DFT results

BSE on r²SCAN run on Ba₃Te₂O₉ in No. 194, element: O, site: O1 finished: Bethe-Salpeter exciton binding energy Eb of the first O 1s absorption peak = 1.7 eV, linear dichroism at the O 1s absorption edge = 4.46 Mb